Q: What does PBE give for the (10-10) facet of 2H-aluminum nitride (5.4 Å slab)?
A: The mean distance to the closest neighbouring atom is 1.807 Å, the separation of the film's two opposite outermost atomic planes is 3.538 Å and the smallest interatomic separation is 1.784 Å.

Q: What does PBEsol give for a neutral V_{Te} center (site 2 of 4) in a sheet of Sb4AsTe4Br (20-atom supercell)?
A: The thickness excluding van der Waals radii is 7.428 Å, the average nearest-neighbor outward relaxation at the defect site is -0.189 Å and the maximum change in position of a host atom is 0.792 Å.

Q: What does PBEsol give for ZnAg11Sb4 (Fmm2, no. 42)?
A: The lattice constant a is 9.180 Å, the b-axis length is 12.87 Å and the c-axis lattice parameter is 10.20 Å.

Q: What does AM05 give for the (11-20) facet of ZrWC2 (P-6m2, no. 187) (7.6 Å slab) (remark: doubtful: it includes the strain energy of another functional's geometry)?
A: The surface formation energy is 2.79 J m⁻².

Task: estimate the r2SCAN result for the (100) facet of TaNb3V2C6 (C2/m, no. 12) (9.2 Å slab).
Answer: electron work function 4.08 eV

Q: What does r2SCAN+rVV10 give for La2ScFeO6 (P-6m2, no. 187) (remark: not the ground state; doubtful: it includes the strain energy of another functional's geometry)?
A: The E_form is -3.21 eV atom⁻¹.

Q: What does r2SCAN+rVV10 give for TiGeO4 (Immm, no. 71) (remark: doubtful: it includes the strain energy of another functional's geometry)?
A: The formation energy referenced to the I4/mmm phases of TiO2 and GeO2 is -5.377 meV/atom.

Q: What does PBE+D3(BJ) give for a neutral In_{As} center (site 1 of 2) in InAl3NAs3 (Cm, no. 8) (32-atom cell, chemical potentials of the pure elements) (remark: doubtful: it includes the strain energy of another functional's geometry)?
A: The energy of formation is 2.41 eV.

Task: estimate the revPBE+D3(BJ) result for a neutral V_{Te} center (site 3 of 4) in BiSb3Se2Te4 (Cm, no. 8) (30-atom cell, chemical potentials of the pure elements) (remark: doubtful: it includes the strain energy of another functional's geometry).
Answer: energy of formation 2.01 eV

Q: What does HSE06@PBE give for Ge5SiN8 (R-3m, no. 166)?
A: The theoretical E_gap is 3.40 eV.

Task: estimate the PBEsol result for the (11-20) facet of In2PSb (P3m1, no. 156) (4.4 Å slab).
Answer: IP 5.25 eV

Task: estimate the r2SCAN result for an In_{Pb} center in Pb2HfTiO6 (I4mm, no. 107) (1 out of 8).
Answer: cell spin magnetic moment 1 Bohr magnetons